Simulation summary

Within r²SCAN+rVV10, SrMg2Br6 [P-31m] is found to have a magnetization M of 0.0 μB/atom.
Cs2NaCeI6 [Fm-3m] was studied in r²SCAN+rVV10 (remark: the magnetic order is undecided), where its magnetization M equals 0.1 μB/atom.
KMnSbCl6 [P312] was studied in r2SCAN meta-GGA (remark: the magnetic order is undecided), where its magnetization M equals 0.0 μB/atom.
Within r²SCAN+D4, Bi2O2Se [Pnma] is found to have a magnetization M of 0.0 μB/atom.